Zr2PtNiGe4 (Pm), gallium at the germanium position (GaGe) (next to 2 Ni and 1 Pt), on 1 of 16 sublattice sites by PBEsol -> lattice constant a 5.622 angstrom, lattice constant b 3.795 angstrom, unit cell dimension c 6.368 angstrom, average distance from the dopant site to its 3 nearest neighbors 2.526 angstrom, change in average atomic volume -0.094 %
V2Pd(100) slab (P4/nmm), slab thickness = 4.4 Å by LDA -> DOS within ~0.2 eV of EF 0.988 states/eV per atom